First-principles data

crystal, symmetry, case, functional, remark, result
Y3Mn2In3, P-62m, -, HSE06 hybrid DFT, -, net moment 1.11 μB per atom
CdMg3S3Se, Amm2, -, PET-MAD-S 1.6 (machine-learned potential), -, energy of formation -1.42 eV per atom
TaCr2AlC2, P63/mmc, -, DFT (PBEsol), -, volume 11.2 Å³ per atom
Pd6AuCu, P4/mmm, under uniaxial strain of +2.4% in the [001] direction, EAM (force field), -, volume 14.8 Å³ per atom
C10H8BCl2N2, P-1, at 2 GPa, optB88-vdW, doubtful: the gap is so narrow that the bands may be crossed or inverted, theoretical smallest direct gap 0.212 eV
YAlO2S, P4mm, "-3.6% biaxial strain in the (001) plane, other dimensions held", DFT (PBEsol), -, onset of strong absorption (10 per μm) 4.305 eV; reflectance at 589 nm 16.21 %; refractive index at 589 nm 2.348; extinction coefficient at 589 nm 0.000; refractive index at 193 nm 2.538; extinction coefficient at 193 nm 1.138
Fe5Si7, I4mm, -, r2SCAN meta-GGA, -, volume 12.6 Å³ per atom
Ag2CuAl2, I4mm, -, HSE06 hybrid DFT, -, volume 15.7 Å³ per atom
Pd2PtHg2O8, C2/m, -, HSE12, -, onset of strong absorption (10 per μm) 3.048 eV; reflectance at 589 nm 23.19 %; refractive index at 589 nm 2.858; extinction coefficient at 589 nm 0.000; refractive index at 193 nm 2.241; extinction coefficient at 193 nm 2.131
Ta3Ir2, P4/mmm, -, PET-OMAD-S (machine-learned potential), -, energy of formation -0.45 eV per atom
Be8CoIrAl2, P-4m2, -1% uniaxial strain along [100], LAK, -, hole mass (harmonic mean over directions) 0.297 m_e
BaPbSn2O6, Pmm2, ε_biax = -4.5% in the (010) plane, TPSS, -, mean electron mass 0.28 electron masses